- CsVI6 (F-43m): PET-OMat-S (machine-learned potential) (remark: without LO-TO splitting) ω_max(Γ) 131 1/cm
- tetragonal CaMgSi₂P₄ (I4̄, tetragonal): PET-MAD-S 1.6+D3(BJ) (machine-learned potential) (remark: without LO-TO splitting) ω_max(Γ) 514 1/cm
- monoclinic CBr4 (C2/c), at 6 GPa: HSE06+D3(BJ) (remark: without LO-TO splitting) ω_max(Γ) 721 1/cm
- tetragonal Mo₃Pt₅ (P4/mmm, tetragonal): PET-OMat-S (machine-learned potential) (remark: without LO-TO splitting) ω_max(Γ) 222 1/cm
- La4BiSe2S (Fmmm): SevenNet-l3i5 (machine-learned potential) (remark: without LO-TO splitting) ω_max(Γ) 208 1/cm
- AgSbF6 (Fm-3m): SevenNet-l3i5 (machine-learned potential) (remark: without LO-TO splitting) ω_max(Γ) 575 1/cm
- Cd4Zn2Se5Te (P3m1): PET-MAD-S 1.6 (machine-learned potential) (remark: without LO-TO splitting) ω_max(Γ) 222 1/cm
- monoclinic Pd₂Cu₃Au₃ (P2/m, monoclinic): EAM (force field) (remark: without LO-TO splitting) ω_max(Γ) 208 1/cm
- FePt2Zn (P4/mmm): DFT (PBEsol) (remark: without LO-TO splitting) ω_max(Γ) 263 1/cm
- rhombohedral CuMn₂NbO₆ (R3, rhombohedral): HSE12 (remark: without LO-TO splitting) ω_max(Γ) 751 1/cm
- orthorhombic Co₃Ni₃Pd₂ (Pmmm, orthorhombic): PET-OMat-S (machine-learned potential) (remark: without LO-TO splitting) ω_max(Γ) 249 1/cm
- tetragonal SrEu₄Ag₅ (P4/mmm, tetragonal): PET-OMat-S (machine-learned potential) (remark: without LO-TO splitting) ω_max(Γ) 102 1/cm
- CaZrTeO6 (P312): DFT (PBEsol) (remark: without LO-TO splitting) ω_max(Γ) 666 1/cm
- Hf2N2Se (Immm): SevenNet-0+D3(BJ) (machine-learned potential) (remark: without LO-TO splitting) ω_max(Γ) 584 1/cm
- monoclinic C₂N₂O₆S₂ (C2/c, monoclinic), under 1.5 GPa pressure: r2SCAN+D3(BJ) (remark: without LO-TO splitting) ω_max(Γ) 1724 1/cm
- orthorhombic SrInGaO₄ (Imma, orthorhombic): SevenNet-l3i5 (machine-learned potential) (remark: without LO-TO splitting) ω_max(Γ) 592 1/cm
- monoclinic C₇H₉N (C2/c, monoclinic), under 3 GPa pressure: PET-MAD-S 1.6+D3(BJ) (machine-learned potential) (remark: without LO-TO splitting) ω_max(Γ) 3174 1/cm
- hexagonal MgNi₅ (P6̄2m, hexagonal): MACE-MPA-0 (machine-learned potential) (remark: without LO-TO splitting) ω_max(Γ) 303 1/cm
- CuPt-ordered GaP₀.₅As₀.₅ (R3m, rhombohedral), under 1.5 GPa pressure: CHGNet 0.3.0 (machine-learned potential) (remark: without LO-TO splitting) ω_max(Γ) 265 1/cm
- rhombohedral Sc₂RuAlO₆ (R3̄, rhombohedral): MACE-MPA-0 (machine-learned potential) (remark: without LO-TO splitting) ω_max(Γ) 631 1/cm
- cubic Pd₂CuSn (Fm3̄m, cubic), at the lattice parameters of Ni₂CuSn: DFT (r2SCAN) (remark: without LO-TO splitting) ω_max(Γ) 261 1/cm
- monoclinic InAl₂PSb₂ (Cm, monoclinic): PET-OMat-S (machine-learned potential) (remark: without LO-TO splitting) ω_max(Γ) 393 1/cm
- monoclinic KCaSbBr₂Cl₄ (C2, monoclinic): PET-OMat-S (machine-learned potential) (remark: without LO-TO splitting) ω_max(Γ) 235 1/cm
- triclinic Li₂ZnBr₂I₂ (P1, triclinic): PET-MAD-S 1.6 (machine-learned potential) (remark: without LO-TO splitting) ω_max(Γ) 334 1/cm